freestanding (011)-oriented monoclinic Hf$_{0.5}$Zr$_{0.5}$O$_{2}$ (P21/c) thin film with a thickness of 8 cation layers, Hf planes alternating with Zr planes, HCl coverage: 3 per 38 Å² cell on each face; LDA on r²SCAN+rVV10 geometries (remark: not checked against measurements; some molecules are loosely bound and turn easily; sensitive to the arrangement of H); abs. face-to-face vacuum-level offset 0.75 eV
free-standing (110) thin film of cubic zinc blende GaN (space group F-43m), 10 cation layers thick, Miller indices referred to a 4.5 × 4.5 × 4.5 Å cell, 2×2 surface cell, 3 HF adsorbed per 57 Å² cell on each surface; r²SCAN on r²SCAN+rVV10 geometries (remark: not checked against measurements; sensitive to the arrangement of H); abs. face-to-face vacuum-level offset 0.01 eV
a free-standing (01-11) film of 6 cation layers cut from hexagonal (P-3m1) La2O3, indexed on a 3.9 × 3.9 × 6.1 Å cell, 2×1 cell, with 3 NH3 taken up on each face per 55 Å² cell; PBEsol on r²SCAN+rVV10 geometries (remark: not checked against measurements; some molecules are loosely bound and turn easily; sensitive to the arrangement of H); abs. face-to-face vacuum-level offset 0.00 eV
freestanding (110)-oriented cubic Fm-3m ZrO$_{2}$ thin film with a thickness of 8 cation layers, H$_{2}$O adsorbed on both faces, 3 per 36 Å² on each; r²SCAN+rVV10 (remark: not checked against measurements; the film left that phase as it relaxed, and what it became depends on the search; some molecules are loosely bound and turn easily; sensitive to the arrangement of H); abs. face-to-face vacuum-level offset 1.25 eV
a free-standing (101) film of 6 cation layers cut from rutile (P42/mnm) GeO2, 2×1 cell, with 5 HF taken up on each face per 46 Å² cell; r²SCAN+rVV10 (remark: not checked against measurements; some molecules are loosely bound and turn easily; sensitive to the arrangement of H); abs. face-to-face vacuum-level offset 0.52 eV; change in ionization potential relative to the bare film (from the bulk VBM, averaged over both surfaces) 0.12 eV
a free-standing (112) film of 8 cation layers cut from tetragonal (P42/nmc) HfO2, indexed on a 3.6 × 3.6 × 5.2 Å cell, with 3 HCl taken up on each face per 36 Å² cell; r²SCAN on r²SCAN+rVV10 geometries (remark: not checked against measurements; it may have no barrier to the lower form; sensitive to the arrangement of H; only metastable); abs. face-to-face vacuum-level offset 0.16 eV
free-standing SnO$_{2}$(001) (α-PbO$_{2}$-type parent phase, Pbcn, No. 60, thickness of 6 cation layers), Miller indices referred to a 4.7 × 5.7 × 5.2 Å cell, 2×1 surface cell, 3 HF adsorbed per 54 Å² cell on each surface; PBEsol on r²SCAN+rVV10 geometries (remark: not checked against measurements; sensitive to the arrangement of H); abs. face-to-face vacuum-level offset 0.00 eV